Calculated properties

Compound  Space group  Case  Theory  Remark  Result
HfLi₂Cs₂Se₄  C222, no. 21  barium substitutional on cesium, 1 out of 8  N12  -  total spin magnetic moment of the cell 0.936 μB; maximum local spin moment 0.138 μB
Pt2Ni2Cu5Al  C2  -  HSE06  doubtful: it includes the strain energy of another functional's geometry  formation enthalpy -0.22 eV atom⁻¹
Mg4ZrAg5  P4/mmm  (110) surface, 8.9 Å film  GGA-PBEsol  doubtful  average DOS within approximately ±0.2 eV of the Fermi level 0.594 states/eV per atom
HfZnN₂  I4̄2d, no. 122  -  r²SCAN+D3(BJ)+SOC  -  average electron effective mass 0.62 m0
Co₂Sr₃O₄Cl₂  I4/mmm, no. 139  (101) surface, 3.8 Å thick film  HSE12s  -  net magnetic moment μ 0.55 μB per atom
Ge₆Si₃C  I4̄m2, no. 119  boron substitutional on carbon, 1 out of 5  r²SCAN  -  substitution energy E_sub -1.39 eV
ZrPdAs  P31m  Ti substituting for Zr, 1 in 9  HSE06  -  average DOS within approximately ±0.4 eV of the Fermi level 0.485 states/eV per atom
Pd₂IrLa₃Mg₃  P6̄2m, no. 189  (101̄0) surface, 6.5 Å thick film  GGA-PBEsol  -  average nearest-neighbor distance 2.811 Å; distance between the top and bottom atomic planes of the slab 4.985 Å; minimum distance between any two atoms 2.679 Å
Ir₅CrMo₂  Amm2, no. 38  neutral vacancy on the iridium sublattice (site 3 of 3), periodic cell with 32 atoms  GGA-PBEsol  -  average DOS within approximately ±0.4 eV of the Fermi level 0.767 states/eV per atom
SrHgO2  -  (11-20) film, about 12 Å thick, with Mg for the outermost Hg  GGA-PBEsol  -  electron affinity χ 2.25 eV
tetragonal FeSi₂  -  sodium substitutional on iron, 5.56% Na-doped  MS-B86bl  -  average DOS within approximately ±0.4 eV of the Fermi level 0.380 states/eV per atom
Sn₂Ag₄Ba₂SeS₅Te₂  P1, no. 1  -  SevenNet-l3i5+D3(BJ) (machine-learned potential)  -  V/N 26.4 Å³ per atom
CoRuLaB₂  I4̄m2, no. 119  (100) surface, 9.4 Å thick film  HSE06  doubtful: it includes the strain energy of another functional's geometry  surface energy per unit area 2.32 J m⁻²
CaCs₂H₄  I4/mmm, no. 139  neutral calcium self-interstitial, 35-atom supercell, referenced to the pure elements  HSE06  doubtful: it includes the strain energy of another functional's geometry  E_f 3.08 eV
Y₃LaSi₄  Cm, no. 8  -  mBEEF  -  formation enthalpy -0.79 eV atom⁻¹
Ni₈Fe₃  C2/m, no. 12  (001) surface, 8.6 Å thick film  r²SCAN  -  net magnetic moment μ 1.38 μB per atom
CuAgCo₂  R3m, no. 160  (112̄0) surface, 7.8 Å thick film  vdW-DF-cx  -  net magnetic moment μ 0.85 μB per atom
AlZnAsSe  R3m, no. 160  -  MACE-MPA-0 (machine-learned potential)  -  formation enthalpy -0.60 eV atom⁻¹
Al₇InP₄As₄  Pm, no. 6  neutral antisite arsenic on the aluminum sublattice (site 7 of 7), periodic cell with 32 atoms  AK13  -  calculated maximum gap around the Fermi energy 0.697 eV; calculated energy gap between occupied and unoccupied states 0.697 eV
ScNaNbVO7  P1  -  r²SCAN  -  hole conductivity effective mass (directional harmonic mean) 2.770 m0; ScNaV₂O₇–ScNaNb₂O₇ mixing energy (C2 endmembers as reference) 6.156 meV atom⁻¹
V₂TaNa₉Te₁₂  P3m1, no. 156  -  HSE06  -  V/N 31.5 Å³ per atom
Cd₄MgSe₂Te₃  R3m, no. 160  (112̄0) surface, 6.7 Å thick film  HSE06  -  calculated smallest direct gap 2.372 eV
Ti3WRu2  -  (110) film, about 9 Å thick  MS-B86bl  -  workfunction 4.49 eV
YLaO₃  Imma, no. 74  calcium substitutional on lanthanum, 1 out of 6  GGA-PBEsol  doubtful: the moment doesn't fit the electron count, so bands are partly filled on this k-mesh  total spin magnetic moment of the cell 0.768 μB; maximum local spin moment 0.228 μB
VTaHfSi₆  P2, no. 3  niobium substitutional on tantalum, 1 out of 4  HSE06  -  average DOS within approximately ±0.4 eV of the Fermi level 0.220 states/eV per atom
Ni2AuIn2  P4/mbm  (100) surface, 13.7 Å film  BEEF-vdW  -  workfunction 4.43 eV
PbZrO₄  I4₁md, no. 109  -  TASK  -  calculated band gap 1.88 eV
tetragonal U₃Si  -  (101) surface, 9.7 Å thick film  MS-B86bl  doubtful: it includes the strain energy of another functional's geometry  surface energy per unit area 1.79 J m⁻²
IrMnLiO₆  P312, no. 149  (112̄0) surface, 5.0 Å thick film  HSE06  -  ionization energy 7.99 eV
Co₈MoTaTi₂  Pmm2, no. 25  hafnium substitutional on titanium (next to 12 Co, 2 Ta and 2 Ti), 1 out of 4  r²SCAN+rVV10  doubtful  average DOS within approximately ±0.4 eV of the Fermi level 0.997 states/eV per atom; spin polarisation near the Fermi level -21.66 %; total spin magnetic moment of the cell 23.38 μB; maximum local spin moment 1.609 μB
Pd₆Ge₂As  P6̄2m, no. 189  (101̄0) surface, 5.9 Å thick film  r²SCAN  -  surface energy per unit area 1.42 J m⁻²
Y₂CI₂  P3̄m1, no. 164  atomically thin sheet, number of layers: 3  SevenNet-l3i5+D3(BJ) (machine-learned potential)  -  energy of cleavage 0.33 J m⁻²